Simulation summary

Neutral interstitial Sn in NiAu₄Cu₃Sn₄ (space group No. 47) (24-atom host supercell) was studied in DFT (r2SCAN) (remark: doubtful: a label or description may not fit the structure that was computed), where its maximum atomic displacement in the host lattice equals 3.014 Å. A neutral H interstitial in Cs2PbCl2At2 (space group I4/mmm) (35-atom cell) was studied in DFT (r2SCAN), where its maximum atomic displacement in the host lattice equals 0.028 Å. Within hybrid DFT (HSE06), neutral interstitial S in ordered NaNbSe₁.₅S₀.₅ (space group No. 156) (32-atom host supercell) is found to have a maximum atomic displacement in the host lattice of 0.416 Å. A neutral He interstitial in BaMnWO₆ (space group No. 149) (27-atom host supercell) was studied in hybrid DFT (HSE06), where its maximum atomic displacement in the host lattice equals 0.057 Å. A neutral N interstitial in Ca₂MnPt₄Ga₃ (space group No. 115) (30-atom host supercell) was studied in DFT (r2SCAN), where its maximum atomic displacement in the host lattice equals 0.107 Å. Neutral interstitial P in K₂P₃ (space group No. 69) (30-atom host supercell) was studied in hybrid DFT (HSE06), where its maximum atomic displacement in the host lattice equals 1.267 Å. Within DFT (r2SCAN), neutral interstitial Ba in BaOsCoO₆ (space group No. 149) (27-atom host supercell) is found to have a maximum atomic displacement in the host lattice of 0.567 Å. Within DFT (r2SCAN), a neutral H interstitial in Ba2Rh (space group P-3m1) (27-atom cell) is found to have a maximum atomic displacement in the host lattice of 1.144 Å. A neutral N interstitial in WMo9Ge6 (space group C2) (32-atom cell) was studied in DFT (r2SCAN), where its maximum atomic displacement in the host lattice equals 0.285 Å. Within DFT (r2SCAN), neutral interstitial Ac in LiAcSbH (space group No. 156) (32-atom host supercell) is found to have a maximum atomic displacement in the host lattice of 1.154 Å. Neutral interstitial Mg in MgLa₅Sc₂ (space group No. 107) (32-atom host supercell) was studied in DFT-PBEsol, where its maximum atomic displacement in the host lattice equals 1.291 Å. A neutral Mo antisite on the Ti site (next to 11 Mo and 3 Ti) in Ti₃Mo₁₃ (space group No. 38) (32-atom host supercell) was studied in DFT (r2SCAN), where its maximum atomic displacement in the host lattice equals 0.027 Å.